HfFeAl (Imma) was studied in r2SCAN meta-GGA, where its maximum local magnetic moment equals 2.31 μB, its magnetization equals 0.35 T, its unsigned degree of spin polarisation at E_F equals 11 % and its FM stabilisation energy against the most favourable competing order equals 53 meV per magnetic atom.
Co6O7(OH)5 (P1) was studied in r²SCAN+U (remark: the magnetic order is undecided), where its maximum local magnetic moment equals 0.35 μB, its magnetization equals 0.07 T and its FM stabilisation energy against the most favourable competing order equals 0.0 meV per magnetic atom.